We ran HISS on NbMnAl (P6$_{3}$/mmc) (no spin) and found that its volume is 14.5 Å^3/atom.
We ran LAK on SnPtS$_{4}$ (Pma2) (remark: doubtful: it includes the strain energy of another functional's geometry) and found that its relative energy E$_{rel}$ (reference: Imma ordering) is -12.92 meV per atom.
We ran SCAN+rVV10 on NaAuCl4 (C2/c) and found that its electron band mass is 1.38 m₀.
We ran MGGAC on C15 YNi$_{2}$ and found that its electronic density of states near the Fermi level (within about 0.2 eV) is 0.458 states/eV per atom.
When C$_{4}$H$_{4}$Cl$_{2}$ (P$\bar{1}$) (at 1.5 GPa) is calculated with GW (G0W0@HSE06), the calculated bandgap energy is 5.19 eV.
When indium orthovanadate (InVO$_{4}$) (I4$_{1}$/a) (+1.5% shear strain between [100] and [001]) is calculated with HSE06, the average nearest-neighbor distance is 1.799 Å, the shortest V nearest-neighbour distance is 1.714 Å and the d$_{max}$ from V to its first coordination shell is 1.721 Å.
When Pd2CuSn (P4/mmm) (at 6 GPa) is calculated with optB88-vdW (remark: without LO-TO splitting), the maximum zone-center phonon frequency (no LO-TO splitting) is 202 cm^-1.
When AgHg2InS4 (Cm) is calculated with r²SCAN0, the calculated bandgap energy is 1.49 eV.
When GaNbO4 (C2/m) (+0.75% uniaxial strain along [100]) is calculated with HSE06, the d$_{max}$ from O to its first coordination shell is 2.185 Å and the ⟨ε$_{⊥}$⟩ is -0.236 %.
We ran CHGNet 0.3.0 (machine-learned potential) on wurtzite zinc telluride (P6$_{3}$mc) (-1.5% biaxial strain in the (11-20) plane) and found that its strain energy per atom is 1.608 meV per atom and its mean in-plane stress σ$_{∥}$ (positive = tensile) is -0.520 GPa.
We ran r²SCAN on NbPtCu$_{4}$ (F$\bar{4}$3m) and found that its electronic density of states near the Fermi level (within about 0.2 eV) is 0.565 states/eV per atom.
We ran HSE06 on Al$_{13}$P$_{2}$ (R$\bar{3}$m) and found that its calculated bandgap energy is 0.00 eV.